- rhombohedral LaRh2IrAl4 (R-3m): r²SCAN wavelength of the reflectance dip 610 nm, reflectance R(λ_dip) 43 %
- Bi2P4O13 (C2/c): r²SCAN Bi 6s PDOS per atom integrated over occupied states 1.9, normalized first moment of the occupied Bi 6s projected density of states about the VBM -7.40 eV, Bi 6p PDOS per atom integrated over occupied states 1.2, normalized first moment of the occupied Bi 6p projected density of states about the VBM -4.45 eV, P 3p PDOS per atom integrated over occupied states 1.1, normalized first moment of the occupied P 3p projected density of states about the VBM -5.56 eV
- hexagonal Ni3RuIr3 (P63/m): r²SCAN (ρλ)_max (worst transport axis) 15.5 ×10⁻¹⁶ Ω m², transport spin polarization Pt -3 %
- monoclinic Zr2NiAs (P21/m): r²SCAN real permittivity ε′ at 633 nm 3.5, imaginary relative permittivity (2nk) at 633 nm 15
- tetragonal Ca2Ir2GeSi (P4mm): r²SCAN 450 nm reflectance 39 %, 550 nm reflectance 47 %, 633 nm reflectance 50 %, 650 nm reflectance 51 %
- orthorhombic InWO4 (Cmmm): r2SCAN+U volume per atom 12.1 Å³/atom
- trigonal Tl2NpBr6 (P-31m): r2SCAN+rVV10 shifted to the HSE06 gap refractive index at 589 nm (E ⊥ c) 2.06, c-axis refractive index at 589 nm 1.94
- tetragonal Fe4Al2C (I41/amd): r²SCAN electronic density of states at the Fermi level N(EF) 0.29 per eV per atom
- monoclinic Mg4NF5 (C2/m): r²SCAN single-crystal elastic constant C44 9.6 GPa, single-crystal elastic constant C55 26.8 GPa, single-crystal elastic constant C66 63.5 GPa, single-crystal elastic constant C15 -3.9 GPa, single-crystal elastic constant C25 2.7 GPa, single-crystal elastic constant C35 -22.3 GPa
- hexagonal WO3 (P63cm): HSE calculated band gap 3.31 eV; vs experimental value: WO3 (P21/c): band gap = 2.7 eV (indirect)
- CrV2Te2Se4 (Pc): r2SCAN+rVV10 volume per atom 22.2 Å³/atom
- monoclinic TaVSe4 (C2/m): r2SCAN+rVV10 (ρλ)_max (worst transport axis) 407 ×10⁻¹⁶ Ω m²
- Nb5GaSn2 (I4/mcm): r²SCAN Vzz(Ga) 4.89 ×10²¹ V/m², Ga quadrupolar asymmetry parameter ηQ 0.00, size of the Ga NMR quadrupolar coupling CQ 20.2 MHz, highest-frequency Ga NQR line 10.1 MHz, Vzz(Sn) 10.5 ×10²¹ V/m², Sn quadrupolar asymmetry parameter ηQ 0.09
- Mg2ZrIr2 (Cmmm): r²SCAN (remark: elastically unstable) density 9.35 g/cm3
- orthorhombic MnSbTe3 (Pnma): r2SCAN+rVV10 average QTAIM charge of Mn 0.94 e, average QTAIM charge of Sb 0.58 e, average QTAIM charge of Te -0.51 e
- orthorhombic YRhGa (Pnma): r²SCAN 450 nm reflectance 52 %, 550 nm reflectance 52 %, 633 nm reflectance 54 %, 650 nm reflectance 55 %
- C18H16N2S2 (P-1): r2SCAN+rVV10 nearest-neighbour bond length d(C–H) 1.08 Å, nearest-neighbour bond length d(C–N) 1.33 Å, distance between nearest nitrogen atoms 1.33 Å, distance between nearest carbon atoms 1.38 Å, nearest-neighbour bond length d(C–S) 1.76 Å
- tetragonal La4Sb2N (I4/mmm): r2SCAN+rVV10 450 nm reflectance 31 %, 550 nm reflectance 32 %, 633 nm reflectance 31 %, 650 nm reflectance 29 %
- KAg2NbSe4 (Ama2): r2SCAN+rVV10 effective hole mass parallel to a 0.73 m_0, c-axis hole effective mass 2.5 m_0, effective mass of holes in the b direction 2.6 m_0
- Cs5HBr4 (I4/mmm): r2SCAN+rVV10 volume per atom 45.1 Å³/atom
- LaRuIrB2 (I-4m2): r²SCAN La 5d PDOS per atom integrated over occupied states 1.9, band center ε_5d − EF of occupied La states -2.74 eV, La 4f PDOS per atom integrated over occupied states 0.2, band center ε_4f − EF of occupied La states -2.25 eV, Ru 4d PDOS per atom integrated over occupied states 7.2, band center ε_4d − EF of occupied Ru states -2.91 eV
- monoclinic Fe2Ni6Rh (C2/m): r²SCAN single-crystal elastic constant C46 7.1 GPa
- monoclinic Pb3Se2Br2 (C2/m): r2SCAN+rVV10 shifted to the HSE06 gap RI at 589 nm (23° from the c axis) 2.98, n (λ = 589 nm, E at 15° to a) 3.57, n (E ∥ b, λ = 589 nm) 3.76
- monoclinic Sr3AcV2O8 (C2): r2SCAN+U effective mass mn* for electrons 5° away from [101] 0.81 m_0, effective mass mn* for electrons 4° away from [10−1] 1.0 m_0